Simulation summary

When Mg4CoSn [Immm] is calculated with DFT (r2SCAN), the net spin moment is 0.2 μB/atom.
We ran DFT (r2SCAN) on Ni3PtN [Pm-3m] and found that its n(Ni 3d) per atom summed over filled states is 8.6, its mean energy of the filled nickel 3d states measured from the Fermi level is -1.92 eV, its n(Pt 5d) per atom summed over filled states is 9.2, its mean energy of the filled platinum 5d states measured from the Fermi level is -2.88 eV, its n(N 2p) per atom summed over filled states is 4.3 and its mean energy of the filled nitrogen 2p states measured from the Fermi level is -6.39 eV.
We ran hybrid DFT (HSE06) on the calcium iridium fluoride CaIrF6 [C2/m] and found that its largest sphere-integrated Ir moment magnitude is 0.54 μ_B.
When the calcium scandium selenide CaSc2Se4 [Cmcm] is calculated with hybrid DFT (HSE06), the computed energy gap is 1.3 eV.
When YSc2PtAu2In3 [Amm2] is calculated with DFT (r2SCAN), the computed SOC-corrected band gap is 0.00 eV.
We ran r2SCAN+rVV10 on intermetallic Sr3Au2Bi2 [C2/m] and found that its density of states at the Fermi energy is 0.40 per eV per atom.
We ran DFT (r2SCAN) on Na2BeSnF6 [P1] and found that its E_form is -3.0 eV atom⁻¹.
We ran r2SCAN+rVV10 on the barium bismuth phosphide Ba4BiP [P4/mmm] and found that its mean Bader effective charge QB of Ba is 1.08 e, its mean Bader effective charge QB of Bi is -2.13 e and its mean Bader effective charge QB of P is -2.07 e.
We ran DFT (r2SCAN) on Th5Pb4 [P63/mcm] and found that its ωp is 2.71 eV, its vF,rms is 3.82 ×10⁵ m/s, its resistivity–mean free path product (ρλ) is 27.5 ×10⁻¹⁶ Ω m², its lowest Drude plasma frequency is 1.97 eV, its maximum Drude plasma frequency is 3.77 eV and its ρλ along the most favorable axis is 15.3 ×10⁻¹⁶ Ω m².
When MnFePt2 [P4/mmm] is calculated with DFT (r2SCAN), the logarithmic volume derivative of the magnetic moment is 0.45 and the bulk modulus under hydrostatic loading is 194 GPa.
When intermetallic Pd5Al [P-62m] is calculated with DFT (r2SCAN), the palladium 4d density of states at the Fermi energy per eV per palladium atom is 0.69 and the aluminum 3p density of states at the Fermi energy per eV per aluminum atom is 0.20.
We ran r2SCAN+rVV10 on GeOF2 [C2/m] and found that its E_form is -2.2 eV atom⁻¹.